| compound | system | functional | remark | result |
|---|---|---|---|---|
| In-Zn-O in the amorphous phase (In:Zn at. ratio 1:1) | Zn atom (bonded to 4 O at 1.99 to 2.05 Å), defect-free quenched configuration #7 | r²SCAN with semicore states | such values missed their lab check; a learned potential made the glass | ⁶⁷Zn quadrupole coupling constant (C_Q) -17.4 MHz |
| cyclo[CH2CH2CHCHCH2CHCHCH](ads) → cyclo[CH2CH2CHCHCHCHCHCH](ads) + H(ads) on Al/Cu-terminated CuAl(001) (η2 phase, axes b < c < a) | - | RPBE//rev-vdW-DF2 | not checked against measurements | reaction energy with each species adsorbed separately -0.17 eV |